First-principles data

Formula  Case  Method  Remark  Transition level above valence band of Al0.25Ga0.75N (0/-1) [eV]  Transition level below conduction band of Al0.25Ga0.75N (0/-1) [eV]  Transition level above valence band of amorphous Al2O3 (0/-1) [eV]  Transition level below conduction band of amorphous Al2O3 (0/-1) [eV]
interstitial H in the near-interface region of the Al2O3/Al0.25Ga0.75N(0001) system  Al2O3 on N-face Al0.25Ga0.75N(000-1), interface 2, 0.9 Å deep in the Al0.25Ga0.75N, 1 N neighbours for q = +1, 2 Al for q = -1  HSE06 hybrid DFT  one site in one model; a metastable level; the H stays a proton, with its electrons on the stack's own atoms; its depth differs with its charge; this method missed its lab check  1.93  1.78  2.96  2.48